Crystal  Space group  Functional  Remark  Mixing enthalpy with respect to R3m CdHgSSe and R3m CdHgTeSe [meV atom⁻¹]
Cd2Hg2TeSSe2  Pm  r2SCAN meta-GGA  doubtful: it includes the strain energy of another functional's geometry  9.041